Computed values

At the DFT-r2SCAN level, Al1 Sc3 [P6₃/mmc] shows a volume of 21.8 Å3/atom.
According to Boltzmann equation in r2SCAN, with Bi's mass set to 140.9, zircon-type bismuth vanadium tetraoxide (temperature: 300, grain: 20, mass of: Bi, mass: 140.9) has a κl,avg (300 K, BTE, r2SCAN, mass of one element modified) of 1.99 W m-1 K-1, a lattice thermal conductivity along the most conductive direction at 300 K (BTE, r2SCAN, atomic mass of one element changed) of 2.62 W m-1 K-1, a κ_lat along the lowest-conductivity axis (T = 300 K, BTE, r²SCAN, mass of one atomic species changed) of 1.68 W m-1 K-1, a lattice thermal conductivity anisotropy κ_max/κ_min at 300 K with one element's mass changed (BTE, r2SCAN) of 1.56, a direction-averaged κL at 300 K without isotope scattering (r2SCAN phonon BTE, modified atomic mass for one element) of 1.99 W m-1 K-1 and a mean relative phonon linewidth at 300 K (BTE, r2SCAN, one element's mass changed) of 6.80 %.